| crystal | symmetry | system | functional | remark | resistivity from phonons at 300 K (in the basal plane) [μΩ cm] | resistivity from phonons at 300 K (along c) [μΩ cm] | electron-phonon coupling constant λ | electrons' mean free path at 300 K [nm] |
|---|---|---|---|---|---|---|---|---|
| Mg$_{3}$TiAg$_{4}$ | No. 123 | on the lattice of Mg3ScAg4 | DFT-PBEsol | - | 24.06 | 18.92 | 0.284 | 6.909 |
| Ba$_{2}$SrNa | No. 99 | - | DFT-r2SCAN | doubtful | 52.01 | 104.4 | 0.270 | 8.246 |
| BaCaCd$_{2}$Ag$_{2}$ | No. 164 | on the lattice of BaCaAu2Ag2 | DFT-PBEsol | - | 19.05 | 50.33 | 0.402 | 6.707 |
| PtCu$_{5}$ | No. 189 | - | DFT-r2SCAN | - | 3.421 | 4.258 | 0.166 | 24.90 |
| TiTaRu$_{4}$Al$_{2}$ | No. 123 | - | DFT-r2SCAN | - | 21.35 | 22.19 | 0.286 | 7.093 |
| TaRhNi | No. 194 | - | DFT-r2SCAN | - | 23.35 | 27.37 | 0.141 | 13.25 |
| RuRh$_{2}$Pd | No. 123 | - | DFT-r2SCAN | - | 8.714 | 12.19 | 0.481 | 6.356 |
| AuAg | P-3m1 | - | DFT-r2SCAN | - | 2.736 | 4.395 | 0.211 | 29.85 |
| SrCd2Ag3 | P6/mmm | - | DFT-r2SCAN | - | 14.81 | 6.624 | 0.342 | 13.27 |
| SrZn$_{2}$Al$_{2}$ | No. 139 | on the lattice of LaZn2Al2 | DFT-PBEsol | - | 8.372 | 9.843 | 0.289 | 14.58 |
| LaRu$_{2}$Ge$_{2}$ | No. 139 | - | DFT-PBEsol | - | 28.75 | 9.773 | 0.247 | 9.561 |
| NiIr5 | P-6m2 | on the lattice of NiCu5 | DFT-r2SCAN | - | 5.478 | 6.805 | 0.375 | 8.634 |
| ZrNiGe | P63mc | - | DFT-PBEsol | doubtful | 34.79 | 88.11 | 0.238 | 26.09 |
| WV3C4 | P-6m2 | - | DFT-r2SCAN | - | 54.93 | 73.75 | 0.983 | 1.792 |
| Nb$_{2}$WMo$_{4}$ | No. 160 | - | DFT-r2SCAN | - | 5.752 | 6.307 | 0.263 | 16.03 |
| eta-Hf$_{3}$N$_{2}$ | - | - | DFT-PBEsol | - | 45.43 | 25.08 | 0.317 | 6.460 |